When BiRhSb (P2$_{1}$/c) is calculated with DFT-r2SCAN, the ⟨V$_{Bader}$⟩(Rh) is 19.4 Å3, the ⟨V$_{Bader}$⟩(Bi) is 26.5 Å3 and the ⟨V$_{Bader}$⟩(Sb) is 24.6 Å3. We ran r²SCAN+rVV10 on C$_{3}$H$_{4}$N$_{4}$O$_{2}$ (P2$_{1}$/c) and found that its ΔH$_{f}$ is -0.29 eV/atom. When ZnRh$_{4}$Zr$_{2}$Sc (R$\bar{3}$m) is calculated with DFT-r2SCAN (remark: elastically unstable), the crystallographic density D$_{x}$ is 8.99 g/cm3. We ran DFT-r2SCAN on Au$_{2}$Sr$_{5}$Ge$_{2}$ (Cmce) and found that its DOS at E$_{F}$ with SOC is 0.61 per eV per atom.